Computed values

| Compound | Symmetry | System | Method | Remark | Result |
|---|---|---|---|---|---|
| Ta₂Cs₂Te₃Se₃ | C2 | - | r2SCAN+rVV10 | - | net magnetic moment 0.0 μB/atom |
| TiAlAcSrO₆ | R3m | - | HSE06 | - | computed least direct gap 4.18 eV; computed band gap with spin-orbit coupling 4.08 eV; density 6.94 g/cm³; energy above competing phases 7 meV/atom |
| Hf₃ScKCN₄ | R3m | - | r2SCAN | - | formation energy -1.6 eV/atom |
| BiTlCs₂Se₃ | P1̄ | - | r2SCAN+rVV10 | - | net magnetic moment 0.0 μB/atom |
| ReAs₂ | P6₃/mmc | - | r2SCAN | - | net magnetic moment 0.0 μB/atom |
| Ni(NO3)2 | Pa-3 | - | r2SCAN+U | - | bulk modulus 55 GPa |
| SnAlPt₈Ge₆ | Pm | (011) slab | RPBE | - | adsorption energy of O by RPBE 0.43 eV; adsorption energy of CO by RPBE -0.66 eV; adsorption energy of O less that of CO by RPBE 1.09 eV |
| CsNaHf2Ta32Bi4 | P4mm | - | r2SCAN+rVV10 | - | density 14.64 g/cm³; energy above competing phases 61 meV/atom; states at Fermi level 1.07 per eV per atom |
| Ti₃AgS₆ | P3̄1m | (112̄2) slab | r2SCAN | - | surface energy 0.5 J/m2 |
| BaSe₃S₄ | P1̄ | - | r2SCAN+rVV10 | - | bulk modulus 25 GPa |
| TaSe | R-3m | - | r2SCAN+rVV10 | - | barrier to sliding 1.56 meV/Å²; barrier to sliding, at the harder gap if there are two 1.56 meV/Å² |
| Hf5Ge2N4 | R-3m | - | r2SCAN | - | density 12.10 g/cm³; cohesive energy 6.75 eV/atom; states at Fermi level 0.204 per eV per atom |
| Ga₂₉Ho₁₅Sb | Cm | - | HSE06 | 4f moments left out | net magnetic moment 0.0 μB/atom |
| Cr₂MnO₆ | P4₂/mnm | - | r2SCAN | - | formation energy -2.1 eV/atom |
| Pt₃IrRh₂OsNi₂Co | P4mm | - | r2SCAN | - | shear modulus 132 GPa; Young's modulus 339 GPa |
| NiCu2ZnSb2 | I212121 | - | r2SCAN+rVV10 | - | formation energy -0.1 eV/atom |
| MgGa2GeP4 | I-4 | - | r2SCAN+rVV10 | - | formation energy -0.4 eV/atom |
| ReSrO₄ | I4₁/a | (001) slab | r2SCAN | on (001), next to O, Re and Sr | barrier to splitting adsorbed H2 in r2SCAN 1.45 eV; barrier to splitting gaseous H2 in r2SCAN 1.35 eV; transition-state energy for splitting H2 in r2SCAN 1.35 eV |
| La47MgNi15N | Cm | - | PBEsol | - | formation energy -0.2 eV/atom |
| In₅Rh₆Ta | P2/m | - | r2SCAN | - | density 11.60 g/cm³; energy above competing phases 4 meV/atom; cohesive energy 4.92 eV/atom; states at Fermi level 0.36 per eV per atom |
| Ba2GaZrO5F | P4mm | - | HSE06 | - | volume 14 Å³/atom |
| Li₂TeO₄ | C2/c | - | r2SCAN+rVV10 | - | density-of-states mass of the electrons 0.65 mₑ; density-of-states mass of the holes 7.75 mₑ; electrons' least distance to the next band, among the states near their edge 1.66 eV; electron mass in the lightest direction 0.52 mₑ; electron mass in the heaviest direction 1.03 mₑ; distance from the electrons' edge to the other spin's 0.00 eV |
| Tm2O2Se | P-3m1 | - | r2SCAN | - | formation energy -3.5 eV/atom |
| Ga₂Rh₂CaLi₂ | R3̄m | - | r2SCAN+rVV10 | - | formation energy -0.5 eV/atom |